Q: What does DFT (r2SCAN) give for Ti₄WIn₃ (space group P4/mmm, #123)?
A: The D(E) averaged from about 0.2 eV below to about 0.2 eV above E_F is 0.744 states/eV per atom.

Q: What does PET-OMAD-S (machine-learned potential) give for ordered Ge₀.₇₅Sn₀.₂₅S₀.₇₅Se₀.₂₅ (space group R3m, #160) (remark: without LO-TO splitting)?
A: The highest Γ-point phonon frequency is 259 cm^-1.

Task: estimate the BEEF-vdW result for TaV3Pt4Al4 (space group P-43m).
Answer: polycrystalline shear wave velocity 2.514 km s⁻¹ and Debye temperature from elastic constants 322.8 K

Q: What does DFT (PBEsol) give for Rb2ThAu2Te4 (space group C2/m) (remark: doubtful)?
A: The static k value is 13.4.